First-principles data

r2SCAN run on LiCa2AuN2 (P42/mnm) finished: elastic constant C11 = 156 GPa, elastic constant C12 = 88.0 GPa, elastic constant C13 = 35.1 GPa, elastic constant C33 = 124 GPa, elastic constant C44 = 32.6 GPa, elastic constant C66 = 86.4 GPa
r2SCAN run on LaY2Rh3 (P-3m1) finished: elastic constant C11 = 136 GPa, elastic constant C12 = 95.2 GPa, elastic constant C13 = 89.0 GPa, elastic constant C33 = 137 GPa, elastic constant C44 = 17.9 GPa, elastic constant C14 = 4.9 GPa
r2SCAN run on ZrTaZn6 (P4/mmm) finished: elastic constant C11 = 174 GPa, elastic constant C12 = 97.7 GPa, elastic constant C13 = 97.9 GPa, elastic constant C33 = 178 GPa, elastic constant C44 = 87.9 GPa, elastic constant C66 = 86.4 GPa
r2SCAN run on Sr2Ca5Sn3N2 (Cmmm) finished: elastic constant C44 = 33.5 GPa, elastic constant C55 = 36.8 GPa, elastic constant C66 = 49.0 GPa
r2SCAN run on Fe3Co3Ga2 (Pmmm) finished: elastic constant C44 = 146 GPa, elastic constant C55 = 149 GPa, elastic constant C66 = 41.0 GPa
r2SCAN run on BaAsF5 (P-1) finished: elastic constant C44 = 15.9 GPa, elastic constant C55 = 16.3 GPa, elastic constant C66 = 20.5 GPa, elastic constant C14 = 0.9 GPa, elastic constant C15 = -5.6 GPa, elastic constant C16 = 0.3 GPa
r²SCAN+rVV10 run on IrSbS4 (C2/m) finished: elastic constant C44 = 63.8 GPa, elastic constant C55 = 38.8 GPa, elastic constant C66 = 22.1 GPa, elastic constant C15 = -21.8 GPa, elastic constant C25 = -7.2 GPa, elastic constant C35 = -49.7 GPa
r²SCAN+rVV10 run on C3H19NNa2O12P2 (P-1) finished: elastic constant C24 = -6.0 GPa, elastic constant C25 = -0.2 GPa, elastic constant C26 = -1.2 GPa, elastic constant C34 = 0.4 GPa, elastic constant C35 = -3.9 GPa, elastic constant C36 = -0.2 GPa